DFT results

HSE06 on r²SCAN geometries run on InGaZnO4 in the amorphous state, O atom (bonded to 1 In and 2 Ga; 3.76 Å from the defect) at an O vacancy holding one H (charge -1; as H on metal; the missing O was bonded to 3 In and 1 Zn; nearest metals Zn at 1.6 Å, In at 1.9 Å, In at 2.4 Å, In at 2.4 Å and Ga at 3.5 Å) (remark: such values missed their lab check; a learned potential made the glass; metals trap two of the electrons, and in HSE06 such forms are almost never as stable as charge +1) finished: oxygen-17 quadrupolar coupling C_Q = 4.03 MHz
LAK on r²SCAN geometries run on amorphous In-Zn oxide (In:Zn = 1:5), O atom (bonded to 4 Zn; 3.37 Å from the defect) at an O vacancy (charge +2; the missing O was bonded to 4 Zn; nearest metals Zn at 1.9 Å, Zn at 2.0 Å, Zn at 2.1 Å, Zn at 2.5 Å and Zn at 2.9 Å) (remark: such values missed their lab check; a learned potential made the glass) finished: oxygen-17 quadrupolar coupling C_Q = 2.64 MHz
LAK on r²SCAN geometries run on non-crystalline In-Zn oxide of metal composition In:Zn = 1:1, O atom (bonded to 3 In and 1 Zn; 3.65 Å from the defect) at an O vacancy holding one H (charge -1; as H on metal; the missing O was bonded to 4 In; nearest metals In at 1.9 Å, In at 2.1 Å, In at 2.3 Å, In at 2.6 Å and Zn at 3.1 Å) (remark: such values missed their lab check; a learned potential made the glass; it may ionize in a larger cell; metals trap two of the electrons, and in HSE06 such forms are almost never as stable as charge +1) finished: oxygen-17 quadrupolar coupling C_Q = 3.26 MHz
r²SCAN run on amorphous mixed oxide of indium, gallium and zinc in the atomic proportions 1:3:2, O atom (bonded to 1 In, 1 Ga and 2 Zn at 1.86 to 2.25 Å), non-defective cell, melt-quench realization 1 (remark: such values missed their lab check; a learned potential made the glass) finished: oxygen-17 quadrupolar coupling C_Q = 2.67 MHz, quadrupolar asymmetry parameter ηQ = 0.65
HSE06 on r²SCAN geometries run on amorphous In-Ga-Zn oxide (In:Ga:Zn = 3:1:2), O atom (bonded to 2 In and 1 Zn at 1.87 to 2.06 Å), defect-free, quenched sample 2 (remark: such values missed their lab check; a learned potential made the glass) finished: oxygen-17 quadrupolar coupling C_Q = 3.62 MHz